{"formula": "oxidative attack of HOCl on the Si–Ge bond of the SiH₂(GeH₃)–GeH₃ cluster model of SiGe in water", "case": "3 extra explicit waters, c(etchant) = 1 mol/L, oxidation in one step", "xc": "ωB97M-V/C-PCM//B3LYP-D4", "remark": "this method missed its lab check; the change with temperature is unreliable; only the oxidant's O transfer was searched, and its Cl transfer may be much faster; ωB97M-V's barriers for Ge and SiGe are far above those from measured etch rates", "common logarithm of the transition-state theory (TST) rate per bond per second in 1 molar etchant at 80 °C": -6.5}
{"formula": "the aqueous cleavage of the Hf-O bond of Hf(OH)3-OHf(OH)3 (a cluster model of HfO2) by HF with H3O⁺", "case": "3 further explicit waters, etchant at 1 mol/L, its parts already together, a path on which the metal first binds the new group", "xc": "ωB97M-V/C-PCM//B3LYP-D4", "remark": "this method missed its lab check; the change with temperature is unreliable; the metal has fewer neighbors than in many solids, so may react far more easily than its film; the metal may hold too few waters; ωB97M-V's barriers on metals are below measured ones; forms with a further bridge, which can be much lower, were left out", "decadic logarithm of the Eyring–Polanyi rate per bond in s⁻¹ at 80 °C with the pre-formed etchant complex at 1 mol dm⁻³": 5.5}
{"formula": "the aqueous cleavage of the Ga-O bond of Ga(OH)2(H2O)-OIn(OH)2(H2O) (a cluster model of an oxide of In, Ga, Zn or Sn, such as IGZO or ITO) by HF with H3O⁺", "case": "3 further explicit waters, etchant at 1 mol/L, its parts already together, a path on which the metal first binds the new group", "xc": "LC-ωPBE-D3(BJ)/SMD//B3LYP-D4", "remark": "this method missed its lab check; the change with temperature is unreliable; the metal has fewer neighbors than in many solids, so may react far more easily than its film; the metal may hold too few waters; ωB97M-V's barriers on metals are below measured ones; forms with a further bridge, which can be much lower, were left out", "decadic logarithm of the Eyring–Polanyi rate per bond in s⁻¹ at 80 °C with the pre-formed etchant complex at 1 mol dm⁻³": 8.1}
{"formula": "Ge-Ge bond scission of the Ge model cluster Ge(OH)₃-GeH₃ by H₃O⁺-mediated acid hydrolysis in water", "case": "3 additional explicit H₂O, etchant at 1 mol L⁻¹, associative reaction path", "xc": "ωB97M-V/C-PCM//B3LYP-D4", "remark": "this method missed its lab check; the change with temperature is unreliable; probably too high, as the hydronium must stay beside the bond; ωB97M-V's barriers for Ge and SiGe are far above those from measured etch rates", "common logarithm of the transition-state theory (TST) rate per bond per second in 1 molar etchant at 80 °C": -23.8, "common logarithm of the transition-state theory (TST) rate per bond per second in 1 molar etchant at 160 °C": -19.1}
{"formula": "the aqueous cleavage of the Si-Si bond of SiH2F-SiH3 (a cluster model of silicon) by NH2O⁻", "case": "3 further explicit waters, etchant at 1 mol/L, associative path", "xc": "LC-ωPBE-D3(BJ)/SMD//B3LYP-D4", "remark": "this method missed its lab check; the change with temperature is unreliable; rough, as its top isn't a saddle", "common logarithm of the transition-state theory (TST) rate per bond per second in 1 molar etchant at 80 °C": 1.8}
{"formula": "oxidation of Si(SiH₃)₂(OH)-H at its Si-H bond by CH3C(O)OOH with added HF in aqueous solution (cluster model of Si)", "case": "extra explicit H2O: 3, etchant: 1 M and preassociated, oxidation: multistep", "xc": "r2SCAN-D4/SMD//B3LYP-D4", "remark": "this method missed its lab check; the change with temperature is unreliable", "decadic logarithm of the Eyring–Polanyi rate per bond in s⁻¹ at 80 °C with the pre-formed etchant complex at 1 mol dm⁻³": 2.6}
{"formula": "the aqueous oxidation of the Si-Ge bond of Si(GeH3)3-GeH3 (a cluster model of SiGe) by H2O2 with NH3", "case": "3 further explicit waters, etchant at 1 mol/L, its parts already together, multistep oxidation", "xc": "PBE0-D3(BJ)/SMD//B3LYP-D4", "remark": "this method missed its lab check; the change with temperature is unreliable; ωB97M-V's barriers for Ge and SiGe are far above those from measured etch rates", "decadic logarithm of the Eyring–Polanyi rate per bond in s⁻¹ at 80 °C with the pre-formed etchant complex at 1 mol dm⁻³": -1.9}
{"formula": "HF₂⁻-mediated Si–O bond scission in the SiO₂ model cluster SiF₃-OSiH₃ in water", "case": "6 additional explicit H₂O, etchant at 1 mol L⁻¹, associative reaction path", "xc": "r2SCAN-D4/SMD//B3LYP-D4", "remark": "this method missed its lab check; the change with temperature is unreliable", "common logarithm of the transition-state theory (TST) rate per bond per second in 1 molar etchant at 80 °C": 6.8}
{"formula": "Ga–N bond cleavage in GaCl₂(H₂O)-NHGa(OH)₂(H₂O) (a cluster model of GaN) by H₃PO₄ in aqueous solution", "case": "with 3 extra explicit water molecules and 1 M etchant, route where the new group first attaches to the metal", "xc": "PBE0-D3(BJ)/SMD//B3LYP-D4", "remark": "this method missed its lab check; the change with temperature is unreliable; the metal has fewer neighbors than in many solids, so may react far more easily than its film; the metal may hold too few waters; ωB97M-V's barriers on metals are below measured ones; forms with a further bridge, which can be much lower, were left out", "common logarithm of the transition-state theory (TST) rate per bond per second in 1 molar etchant at 80 °C": 3.5, "common logarithm of the transition-state theory (TST) rate per bond per second in 1 molar etchant at 160 °C": 5.0}
{"formula": "acid hydrolysis of the In–P bond in the InP cluster model In(OH)₂(H₂O)-PH₂ by aqueous H₃O⁺", "case": "no extra explicit waters, [etchant] = 1 mol/L, by hydrolysis", "xc": "PBE0-D3(BJ)/SMD//B3LYP-D4", "remark": "this method missed its lab check; the change with temperature is unreliable; the metal has fewer neighbors than in many solids, so may react far more easily than its film; the metal may hold too few waters; with so few waters the barrier may be far off; ωB97M-V's barriers on metals are below measured ones", "common logarithm of the transition-state theory (TST) rate per bond per second in 1 molar etchant at 80 °C": -1.7, "common logarithm of the transition-state theory (TST) rate per bond per second in 1 molar etchant at 160 °C": 0.7}
{"formula": "Ga–Sb bond cleavage in GaCl₂(H₂O)-SbH₂ (a cluster model of GaSb) by H₃PO₄ in aqueous solution", "case": "with 3 extra explicit water molecules and 1 M etchant, route where the new group first attaches to the metal", "xc": "LC-ωPBE-D3(BJ)/SMD//B3LYP-D4", "remark": "this method missed its lab check; the change with temperature is unreliable; the metal has fewer neighbors than in many solids, so may react far more easily than its film; the metal may hold too few waters; ωB97M-V's barriers on metals are below measured ones", "common logarithm of the transition-state theory (TST) rate per bond per second in 1 molar etchant at 80 °C": 2.2, "common logarithm of the transition-state theory (TST) rate per bond per second in 1 molar etchant at 160 °C": 3.2}
{"formula": "the aqueous cleavage of the Si-O bond of Si(CH=CH2)(CH3)2-OSiH3 (a cluster model of a silylated oxide or low-k film) by F⁻", "case": "3 further explicit waters, etchant at 1 mol/L, associative path", "xc": "r2SCAN-D4/SMD//B3LYP-D4", "remark": "this method missed its lab check; the change with temperature is unreliable", "common logarithm of the transition-state theory (TST) rate per bond per second in 1 molar etchant at 80 °C": -1.3}
{"formula": "the aqueous cleavage of the Mo-N bond of MoO2(OH)-NHMoO2OH (a cluster model of the oxidised surface of a nitride of Mo) by HF2⁻", "case": "3 further explicit waters, etchant at 1 mol/L, a path on which the metal first binds the new group", "xc": "PBE0-D3(BJ)/SMD//B3LYP-D4", "remark": "this method missed its lab check; the change with temperature is unreliable; another path, with a much lower barrier, may be taken instead; the metal has fewer neighbors than in many solids, so may react far more easily than its film; the metal may hold too few waters; ωB97M-V's barriers on metals are below measured ones; forms with a further bridge, which can be much lower, were left out", "common logarithm of the transition-state theory (TST) rate per bond per second in 1 molar etchant at 80 °C": 9.0}
{"formula": "Ga-O bond cleavage of the Ga silicate cluster model Ga(OH)₂(H₂O)-OSi(OH)₃ by acid hydrolysis with H₃O⁺ in water", "case": "explicit solvation by 3 extra waters, 1 molar etchant, hydrolytic mechanism", "xc": "ωB97M-V/C-PCM//B3LYP-D4", "remark": "this method missed its lab check; the change with temperature is unreliable; the metal has fewer neighbors than in many solids, so may react far more easily than its film; the metal may hold too few waters; ωB97M-V's barriers on metals are below measured ones; forms with a further bridge, which can be much lower, were left out", "common logarithm of the transition-state theory (TST) rate per bond per second in 1 molar etchant at 80 °C": 6.1}
{"formula": "silicon nitride wet-etch step in which two HF molecules cleave the Si-N bond of the model cluster SiH(OH)₂-NHSiH₃ in water", "case": "3 extra explicit H2O, [preassociated etchant] = 1 M, associative mechanism", "xc": "DLPNO-CCSD(T)/CBS//B3LYP-D4 plus ωB97M-V/SMD solvation", "remark": "this method missed its lab check; the change with temperature is unreliable; ωB97M-V's Si-N barriers are far below those from measured etch rates", "decadic logarithm of the Eyring–Polanyi rate per bond in s⁻¹ at 80 °C with the pre-formed etchant complex at 1 mol dm⁻³": 3.4}
{"formula": "H₃PO₄-mediated Si–N bond cleavage in the SiF₃-NHSiF₃ cluster model of SiN_x in water", "case": "3 additional explicit H₂O, etchant at 1 mol L⁻¹, associative reaction path", "xc": "r2SCAN-D4/SMD//B3LYP-D4", "remark": "this method missed its lab check; the change with temperature is unreliable; ωB97M-V's Si-N barriers are far below those from measured etch rates", "common logarithm of the transition-state theory (TST) rate per bond per second in 1 molar etchant at 80 °C": 7.1, "common logarithm of the transition-state theory (TST) rate per bond per second in 1 molar etchant at 160 °C": 7.2}